Computed values

At the DFT-PBEsol level, the (11-20) surface of MgSc2Pd4Sn (space group R-3m) (11.4 Å film) shows a D(E) averaged from about 0.2 eV below to about 0.2 eV above EF of 0.516 states/eV per atom.